Calculated properties

1. N4 Si3, Si PKA, β-Si3N4 structure, bonded to 4 N, 182-atom cell at 0 K, kicked along [0.18 -0.36 0.18 -1], 49° from pointing at a bonded neighbour, on a line that passes 0.8 Å from the Si atom 4.1 Å ahead, one trajectory after a recoil of 67.5 eV: RPBE on r2SCAN geometries (remark: not checked against measurements) maximum potential energy along the trajectory relative to the perfect crystal 46.22 eV
2. Al2 O3, O PKA, corundum, CN = 4 (Al), 190 atoms, 0 K, one run with E_PKA = 46.9 eV, direction [0.96 -1 0.04 0.74], 29° off a PKA-to-ligand vector, impact parameter b = 0.8 Å to O 2.6 Å ahead: r2SCAN molecular dynamics potential energy relative to the perfect crystal at 311.82 fs 19.30 eV, potential energy relative to the perfect crystal at 469.31 fs 15.49 eV
3. C1 Si1 (P6_3mc), Si PKA, 4H polytype, PKA on one of the inequivalent sites with 4 C nearest neighbors, 192-atom supercell at 0 K, recoil along [1 -0.01 -0.99 -0.23], 4° from the direction to a bonded neighbor, impact parameter 0.1 Å with the C atom 1.9 Å ahead, single trajectory at a PKA energy of 20.6 eV: HSE06 on r2SCAN geometries (remark: not checked against measurements) maximum potential energy along the trajectory relative to the perfect crystal 17.84 eV
4. Si (Fd-3m), recoiling Si atom, bonded to 4 Si, 144-atom cell at 0 K, kicked along [-0.46 -1 -0.53], 60° from pointing at a bonded neighbour, on a line that passes 0.8 Å from the Si atom 4.4 Å ahead, one trajectory after a recoil of 13.1 eV: RPBE on r2SCAN geometries (remark: not checked against measurements) maximum potential energy along the trajectory relative to the perfect crystal 10.15 eV